Q: What does r²SCAN on HSE06 geometries give for an indium–oxygen divacancy in bixbyite In<sub>2</sub>O<sub>3</sub> (charge 0, spin 1/2, on the In site with 6 O at a mean 2.19 Å, about C1 symmetry) (remark: this charge is never the stable one)?
A: The net unpaired spin on all indium atoms combined is -0.02 electrons and the net unpaired spin on all oxygen atoms combined is 1.02 electrons.